## WPt$_{5}$ (P$\bar{6}$2m, No. 189), at 1.5 GPa
CHGNet 0.3.0 (machine-learned potential) results
average volume per atom: 15.5 Å³ per atom

## BaWS$_{4}$ (I4$_{1}$/a, No. 88)
PBE0+SOC results
average volume per atom: 28.9 Å³ per atom